| Crystal | Method | Excess energy over the binary phases [meV per atom] |
|---|---|---|
| Ga3InAs4 (ε = +1.1%) | DFT-PBEsol | 17.3 |